First-principles data

| compound | system | theory | remark | result |
|---|---|---|---|---|
| transition state of the first step of aqueous silicon–nitrogen bond cleavage by OH⁻ in the silicon nitride model compound Si(NH2)3–NH2 | 4 further explicit waters, etchant at 1 mol/L, associative path; at this point: Si-O forms | ωB97M-V/SMD//B3LYP-D4 | - | Wiberg bond index (WBI) for the Si-N bond to the departing group 0.80; net atomic charge of the silicon centre from intrinsic atomic orbitals 1.71 e; IAO atomic charge on the departing N atom -1.04 e; Wiberg bond order (WBO) of the forming silicon–oxygen bond 0.15 |
| second intermediate in the aqueous cleavage of the Si-N bond of Si(NHSiH3)F2-NHSiH3 (a cluster model of silicon nitride) by HO2⁻ (keeping its O-O bond) | 3 further explicit waters, etchant at 1 mol/L, associative path; at this point: adduct | ωB97M-V/SMD//B3LYP-D4 | - | Wiberg bond index (WBI) for the Si-N bond to the departing group 0.46; net atomic charge of the silicon centre from intrinsic atomic orbitals 1.87 e; IAO atomic charge on the departing N atom -0.98 e; Si-O Wiberg bond order (new bond) 0.71 |
| second transition state in the aqueous cleavage of the Si-N bond of SiF3-NHSiH3 (a cluster model of silicon nitride) by water | 1 further explicit water, in pure water, associative path; at this point: 2 H transfers | ωB97M-V/SMD//B3LYP-D4 | - | Wiberg bond index (WBI) for the Si-N bond to the departing group 0.72; net atomic charge of the silicon centre from intrinsic atomic orbitals 1.97 e; IAO atomic charge on the departing N atom -1.19 e |
| the second transition state in the aqueous cleavage of the Si-N bond of Si(OSiH3)3-NHSiH3 (a cluster model of silicon oxynitride) by HF with H3PO4 | 3 further explicit waters, etchant at 1 mol/L, its parts already together, associative path; at this point: Si-N breaks | ωB97M-V/SMD//B3LYP-D4 | - | Wiberg bond index (WBI) for the Si-N bond to the departing group 0.18; net atomic charge of the silicon centre from intrinsic atomic orbitals 1.95 e; IAO atomic charge on the departing N atom -0.98 e |
| second reaction intermediate for cleavage of the Si–N bond in SiF3-N(SiH3)2 (silicon nitride cluster model) by HF2⁻ in aqueous solution | 1 further explicit water, etchant at 1 mol/L, associative path; at this point: adduct | ωB97M-V/SMD//B3LYP-D4 | - | Wiberg bond index (WBI) for the Si-N bond to the departing group 0.36; net atomic charge of the silicon centre from intrinsic atomic orbitals 1.97 e; IAO atomic charge on the departing N atom -1.09 e; Si-O Wiberg bond order (new bond) 0.54 |
| the second transition state in the aqueous cleavage of the Si-N bond of Si(OH)3-N(CH3)SiH3 (a cluster model of SiCN) by HF | 3 further explicit waters, etchant at 1 mol/L, associative path; at this point: Si-N breaks | ωB97M-V/SMD//B3LYP-D4 | - | Wiberg bond index (WBI) for the Si-N bond to the departing group 0.21; net atomic charge of the silicon centre from intrinsic atomic orbitals 1.94 e; IAO atomic charge on the departing N atom -0.82 e |
| second intermediate in the aqueous cleavage of the Si-N bond of Si(CH3)(NH2)2-NHSiH3 (a cluster model of SiCN) by HO2⁻ (keeping its O-O bond) | 3 further explicit waters, etchant at 1 mol/L, associative path; at this point: adduct | ωB97M-V/SMD//B3LYP-D4 | - | Wiberg bond index (WBI) for the Si-N bond to the departing group 0.35; net atomic charge of the silicon centre from intrinsic atomic orbitals 1.64 e; IAO atomic charge on the departing N atom -0.97 e; Si-O Wiberg bond order (new bond) 0.52 |
| second intermediate in the aqueous cleavage of the Si-N bond of Si(NH2)F2-NHSiH3 (a cluster model of silicon nitride) by F⁻ with NH4⁺ | 3 further explicit waters, etchant at 1 mol/L, its parts already together, associative path; at this point: adduct | ωB97M-V/SMD//B3LYP-D4 | - | Wiberg bond index (WBI) for the Si-N bond to the departing group 0.80; net atomic charge of the silicon centre from intrinsic atomic orbitals 1.96 e; IAO atomic charge on the departing N atom -1.19 e |
| seventh transition state in the aqueous cleavage of the Si-N bond of SiF3-NHSi(OH)3 (a cluster model of silicon nitride) by water (helped by H3PO4) | 3 further explicit waters, etchant at 1 mol/L, associative path; at this point: Si-N breaks | ωB97M-V/SMD//B3LYP-D4 | - | Wiberg bond index (WBI) for the Si-N bond to the departing group 0.16; net atomic charge of the silicon centre from intrinsic atomic orbitals 2.08 e; IAO atomic charge on the departing N atom -1.02 e |
| third transition state (TS3) in the aqueous cleavage of the Si-N bond of Si(OH)3-N(CH3)SiH3, a cluster model of SiCN, by F⁻ | 3 further explicit waters, etchant at 1 mol/L, associative path; at this point: H transfer | ωB97M-V/SMD//B3LYP-D4 | - | Wiberg bond index (WBI) for the Si-N bond to the departing group 0.34; net atomic charge of the silicon centre from intrinsic atomic orbitals 1.87 e; IAO atomic charge on the departing N atom -0.78 e |
| TS2 of aqueous Si-N scission by OH⁻ (silicon nitride modeled as the cluster Si(OH)3-NHSiH3) | no further explicit waters, etchant at 1 mol/L, associative path; at this point: Si-N breaks and H transfer | ωB97M-V/SMD//B3LYP-D4 | - | Wiberg bond index (WBI) for the Si-N bond to the departing group 0.22; net atomic charge of the silicon centre from intrinsic atomic orbitals 1.89 e; IAO atomic charge on the departing N atom -1.25 e |
| INT2 for Si–N cleavage by H3PO4 in the SiBN cluster model SiF3-NHBH2 in aqueous solution | 3 further explicit waters, etchant at 1 mol/L, associative path; at this point: adduct | ωB97M-V/SMD//B3LYP-D4 | - | Wiberg bond index (WBI) for the Si-N bond to the departing group 0.36; net atomic charge of the silicon centre from intrinsic atomic orbitals 2.04 e; IAO atomic charge on the departing N atom -0.83 e; Si-O Wiberg bond order (new bond) 0.67 |
| third saddle point on the path by which the OH⁻ anion cleaves the Si–N bond of the silicon nitride model compound Si(NH2)3-NH2 in water | 6 further explicit waters, etchant at 1 mol/L, associative path; at this point: Si-N breaks and H transfer | ωB97M-V/SMD//B3LYP-D4 | - | Wiberg bond index (WBI) for the Si-N bond to the departing group 0.21; net atomic charge of the silicon centre from intrinsic atomic orbitals 1.75 e; IAO atomic charge on the departing N atom -0.81 e |
| TS1 of Si-N scission by H3PO4(aq) (silicon nitride modeled as the cluster Si(OH)3-NHSiH3) | 2 further explicit waters, etchant at 1 mol/L, associative path; at this point: Si-O forms | ωB97M-V/SMD//B3LYP-D4 | - | Wiberg bond index (WBI) for the Si-N bond to the departing group 0.54; net atomic charge of the silicon centre from intrinsic atomic orbitals 1.89 e; IAO atomic charge on the departing N atom -0.94 e; Wiberg bond order (WBO) of the forming silicon–oxygen bond 0.10 |
| fifth transition state in the aqueous cleavage of the Si-N bond of Si(NH2)F2-N(SiH3)2 (a cluster model of silicon nitride) by F⁻ with NH4⁺ | 3 further explicit waters, etchant at 1 mol/L, its parts already together, associative path; at this point: Si-N breaks | ωB97M-V/SMD//B3LYP-D4 | - | Wiberg bond index (WBI) for the Si-N bond to the departing group 0.12; net atomic charge of the silicon centre from intrinsic atomic orbitals 1.97 e; IAO atomic charge on the departing N atom -1.15 e |
| first transition state in the aqueous cleavage of the Si-N bond of Si(OSiH3)2(NH2)-NHSiH3 (a cluster model of silicon oxynitride) by HF with H3PO4 | 3 further explicit waters, etchant at 1 mol/L, its parts already together, associative path; at this point: Si-O forms | ωB97M-V/SMD//B3LYP-D4 | - | Wiberg bond index (WBI) for the Si-N bond to the departing group 0.83; net atomic charge of the silicon centre from intrinsic atomic orbitals 1.86 e; IAO atomic charge on the departing N atom -1.18 e; Wiberg bond order (WBO) of the forming silicon–oxygen bond 0.13 |
| the second transition state in the aqueous cleavage of the Si-N bond of SiF2-NH in the ring SiF2NH(SiH2NH) (a cluster model of silicon nitride) by OH⁻ | 3 further explicit waters, etchant at 1 mol/L, associative path; at this point: Si-N breaks and 2 H transfers | ωB97M-V/SMD//B3LYP-D4 | - | Wiberg bond index (WBI) for the Si-N bond to the departing group 0.46; net atomic charge of the silicon centre from intrinsic atomic orbitals 1.89 e; IAO atomic charge on the departing N atom -1.10 e |
| the first transition state in the aqueous cleavage of the Si-N bond of Si(OSiH3)2(NH2)-NHSiH3 (a cluster model of silicon oxynitride) by HF with HCl | 3 further explicit waters, etchant at 1 mol/L, its parts already together, associative path; at this point: Si-F forms and H transfer | ωB97M-V/SMD//B3LYP-D4 | - | Wiberg bond index (WBI) for the Si-N bond to the departing group 0.84; net atomic charge of the silicon centre from intrinsic atomic orbitals 1.86 e; IAO atomic charge on the departing N atom -1.18 e; Wiberg bond order (WBO) of the forming silicon–fluorine bond 0.14 |
| second intermediate in the aqueous cleavage of the Si-N bond of Si(NH2)F2-N(SiH3)2 (a cluster model of silicon nitride) by two HF | 3 further explicit waters, etchant at 1 mol/L, its parts already together, associative path; at this point: adduct | ωB97M-V/SMD//B3LYP-D4 | - | Wiberg bond index (WBI) for the Si-N bond to the departing group 0.61; net atomic charge of the silicon centre from intrinsic atomic orbitals 1.91 e; IAO atomic charge on the departing N atom -1.33 e |
| Si(NH2)2(OH)-NHSiH3 cluster model of silicon nitride at the third transition state of Si–N cleavage by H3PO4(aq) | 6 further explicit waters, etchant at 1 mol/L, associative path; at this point: Si-O forms | ωB97M-V/SMD//B3LYP-D4 | - | Wiberg bond index (WBI) for the Si-N bond to the departing group 0.73; net atomic charge of the silicon centre from intrinsic atomic orbitals 1.80 e; IAO atomic charge on the departing N atom -1.19 e; Wiberg bond order (WBO) of the forming silicon–oxygen bond 0.09 |
| the third intermediate in the aqueous cleavage of the Si-N bond of Si(OH)2-NH in the ring Si(OH)2NH(SiH2NH) (a cluster model of silicon nitride) by water (helped by H3PO4) | 3 further explicit waters, etchant at 1 mol/L, associative path; at this point: adduct | ωB97M-V/SMD//B3LYP-D4 | - | Wiberg bond index (WBI) for the Si-N bond to the departing group 0.32; net atomic charge of the silicon centre from intrinsic atomic orbitals 1.85 e; IAO atomic charge on the departing N atom -0.97 e |
| the third transition state in the aqueous cleavage of the Si-N bond of Si(NH2)F2-N(SiH3)2 (a cluster model of silicon nitride) by H2F3⁻ | 3 further explicit waters, etchant at 1 mol/L, associative path; at this point: Si-F forms and H transfer | ωB97M-V/SMD//B3LYP-D4 | - | Wiberg bond index (WBI) for the Si-N bond to the departing group 0.70; net atomic charge of the silicon centre from intrinsic atomic orbitals 1.94 e; IAO atomic charge on the departing N atom -1.35 e; Wiberg bond order (WBO) of the forming silicon–fluorine bond 0.08 |
| fourth transition state in the aqueous cleavage of the Si-N bond of Si(NHSiH3)2F-NHSiH3 (a cluster model of silicon nitride) by water (helped by acetic acid) | 3 further explicit waters, etchant at 1 mol/L, associative path; at this point: Si-N breaks | ωB97M-V/SMD//B3LYP-D4 | - | Wiberg bond index (WBI) for the Si-N bond to the departing group 0.12; net atomic charge of the silicon centre from intrinsic atomic orbitals 1.86 e; IAO atomic charge on the departing N atom -1.00 e |
| first intermediate along the water-hydrolysis pathway of the Si-N bond of SiF3-N(CH3)SiH3 (SiCN cluster) in aqueous solution | 3 further explicit waters, in pure water, associative path; at this point: adduct | ωB97M-V/SMD//B3LYP-D4 | - | Wiberg bond index (WBI) for the Si-N bond to the departing group 0.77; net atomic charge of the silicon centre from intrinsic atomic orbitals 1.97 e; IAO atomic charge on the departing N atom -1.03 e; Si-O Wiberg bond order (new bond) 0.55 |
| first saddle point along the Si–N bond-breaking path for Si(OH)3-N(CH3)SiH3 (SiCN cluster model) + HF + H3O⁺ in water | 3 further explicit waters, etchant at 1 mol/L, its parts already together, associative path; at this point: Si-F forms and H transfer | ωB97M-V/SMD//B3LYP-D4 | - | Wiberg bond index (WBI) for the Si-N bond to the departing group 0.49; net atomic charge of the silicon centre from intrinsic atomic orbitals 1.88 e; IAO atomic charge on the departing N atom -0.80 e; Wiberg bond order (WBO) of the forming silicon–fluorine bond 0.17 |
| fifth transition state in the aqueous cleavage of the Si-N bond of Si(NH2)F2-NHSiH3 (a cluster model of silicon nitride) by F⁻ with NH4⁺ | 3 further explicit waters, etchant at 1 mol/L, its parts already together, associative path; at this point: Si-N breaks | ωB97M-V/SMD//B3LYP-D4 | - | Wiberg bond index (WBI) for the Si-N bond to the departing group 0.07; net atomic charge of the silicon centre from intrinsic atomic orbitals 1.98 e; IAO atomic charge on the departing N atom -1.01 e |
| TS2 of aqueous Si-N scission by HF2⁻ (silicon nitride modeled as the cluster Si(OH)3-NHSi(NH2)3) | 3 further explicit waters, etchant at 1 mol/L, associative path; at this point: Si-N breaks | ωB97M-V/SMD//B3LYP-D4 | the vibrations don't confirm a saddle | Wiberg bond index (WBI) for the Si-N bond to the departing group 0.16; net atomic charge of the silicon centre from intrinsic atomic orbitals 1.94 e; IAO atomic charge on the departing N atom -1.00 e |
| the second intermediate in the aqueous cleavage of the Si-N bond of Si(OH)3-NHSi(CH3)3 (a cluster model of SiCN) by water (helped by H3PO4) | 3 further explicit waters, etchant at 1 mol/L, associative path; at this point: adduct | ωB97M-V/SMD//B3LYP-D4 | - | Wiberg bond index (WBI) for the Si-N bond to the departing group 0.44; net atomic charge of the silicon centre from intrinsic atomic orbitals 1.84 e; IAO atomic charge on the departing N atom -0.91 e |
| the second transition state in the aqueous cleavage of the Si-N bond of Si(OH)3-NHSiH3 (a cluster model of silicon nitride) by HF2⁻ | 4 further explicit waters, etchant at 1 mol/L, associative path; at this point: H transfer | ωB97M-V/SMD//B3LYP-D4 | - | Wiberg bond index (WBI) for the Si-N bond to the departing group 0.59; net atomic charge of the silicon centre from intrinsic atomic orbitals 1.88 e; IAO atomic charge on the departing N atom -1.07 e |